Computed values

crystal, symmetry, functional, remark, direction-averaged hole mass mh (harmonic mean) [mₑ]
Ba2AsTaO6, Fm-3m, LDA, -, 0.335
Mg2GeO4, "Imma, no. 74", MGGAC, doubtful, 3.258
SrCaSn2Te2S2, P2/m, vdW-DF2, -, 0.309
ordered Ca2NBr0.5I0.5, "R-3m, no. 166", r2SCAN+SOC, -, 0.579
Al4SnAs2Se, "I-42m, no. 121", optB86b-vdW, -, 0.364
ordered Cd0.5Mg0.5S0.75Se0.25, "R3m, no. 160", r2SCAN, -, 0.514
MgIn2ZnF6, Fm-3m, LDA, -, 1.375
NaLi2P (sodium lithium phosphide), "Fm-3m, no. 225", LMBJ, -, 0.498
Sr2Sc2O5 (strontium scandium oxide), "C2/m, no. 12", mBJ, doubtful, 1.775
BeCdSe2 (beryllium cadmium selenide), "Pna21, no. 33", r2SCAN+D3(BJ), -, 0.423
Sb2ScAlO6, "R3m, no. 160", AM05, doubtful, 2.994
KNa2SbO4, "I-42m, no. 121", PBEsol, doubtful, 4.381